DFT results

[r2SCAN meta-GGA] Cu₂ZrS₃, neutral Cu on the S site (next to 3 Cu and 1 Zr) in a sheet, 36-atom cell (remark: doubtful): CBM depth below vacuum = 4.35 eV
[HSE06+D3] NbSeSI2 (P-1), sheet, 1 layer: CBM depth below vacuum = 3.47 eV
[rVV10] Hf₄S₇Se (#8), 2D sheet, 2 layers: CBM depth below vacuum = 5.24 eV
[DFT-LDA] SrCuSeF (#129), (100) face, 8.0 Å film: CBM depth below vacuum = 3.00 eV